First-principles data

Ag2SnBi (Pbcm) was studied in r2SCAN+rVV10, where its number of electrons in occupied 4d states per Ag atom equals 9.8, its centre of gravity of the occupied Ag 4d states with respect to the Fermi energy equals -5.26 eV, its number of electrons in occupied 5s states per Sn atom equals 1.7, its centre of gravity of the occupied Sn 5s states with respect to the Fermi energy equals -7.12 eV, its number of electrons in occupied 5p states per Sn atom equals 2.7 and its centre of gravity of the occupied Sn 5p states with respect to the Fermi energy equals -2.87 eV.
orthorhombic Na3 O8 Sr1 (Fmmm) was studied in r²SCAN, where its number of electrons in occupied 2p states per O atom equals 4.4 and its centre of gravity of the occupied O 2p states with respect to the Fermi energy equals -4.22 eV.
Within r2SCAN+rVV10, rhombohedral Bi3 Li3 Mg5 Pb1 (R3m) is found to have a number of electrons in occupied 6p states per Bi atom of 4.9 and a DOS-weighted average of E − E_VBM over occupied Bi 6p states of -2.51 eV.
Within r²SCAN, Ni2SnBi (Pmmn) is found to have a number of electrons in occupied 6s states per Bi atom of 1.8, a centre of gravity of the occupied Bi 6s states with respect to the Fermi energy of -11.32 eV, a number of electrons in occupied 6p states per Bi atom of 3.3 and a centre of gravity of the occupied Bi 6p states with respect to the Fermi energy of -3.61 eV.
Within r²SCAN, tetragonal Bi1 Pd5 Se1 (P4/mmm) is found to have a number of electrons in occupied 4d states per Pd atom of 9.3, a centre of gravity of the occupied Pd 4d states with respect to the Fermi energy of -2.80 eV, a number of electrons in occupied 6s states per Bi atom of 1.8, a centre of gravity of the occupied Bi 6s states with respect to the Fermi energy of -11.16 eV, a number of electrons in occupied 6p states per Bi atom of 3.0 and a centre of gravity of the occupied Bi 6p states with respect to the Fermi energy of -4.27 eV.
Within r²SCAN, orthorhombic Fe3 Pt3 Rh2 (Immm) is found to have a number of electrons in occupied 3d states per Fe atom of 6.5, a centre of gravity of the occupied Fe 3d states with respect to the Fermi energy of -3.57 eV, a number of electrons in occupied 4d states per Rh atom of 8.3, a centre of gravity of the occupied Rh 4d states with respect to the Fermi energy of -2.70 eV, a number of electrons in occupied 5d states per Pt atom of 9.0 and a centre of gravity of the occupied Pt 5d states with respect to the Fermi energy of -3.78 eV.
cubic C1 La6 O1 Sn2 (Fm3̄m) was studied in r²SCAN, where its number of electrons in occupied 5d states per La atom equals 2.0, its centre of gravity of the occupied La 5d states with respect to the Fermi energy equals -2.03 eV, its number of electrons in occupied 4f states per La atom equals 0.2, its centre of gravity of the occupied La 4f states with respect to the Fermi energy equals -1.93 eV, its number of electrons in occupied 5s states per Sn atom equals 1.4 and its centre of gravity of the occupied Sn 5s states with respect to the Fermi energy equals -7.24 eV.
Within r²SCAN, FeNiRh4Al2 (P4/mmm) is found to have a number of electrons in occupied 3d states per Fe atom of 6.4, a centre of gravity of the occupied Fe 3d states with respect to the Fermi energy of -4.21 eV, a number of electrons in occupied 3d states per Ni atom of 8.6, a centre of gravity of the occupied Ni 3d states with respect to the Fermi energy of -2.32 eV, a number of electrons in occupied 4d states per Rh atom of 8.4 and a centre of gravity of the occupied Rh 4d states with respect to the Fermi energy of -3.16 eV.